DFT results

| crystal | symmetry | case | functional | tensile modulus at low strain [GPa] |
|---|---|---|---|---|
| Ni (nickel) | Fm$\bar{3}$m, cubic | in tension along [211], other stresses relaxed | PBEsol | 298 |
| GaSb (gallium antimonide) | F$\bar{4}$3m, cubic | in compression along [111], other stresses relaxed | r2SCAN | 102 |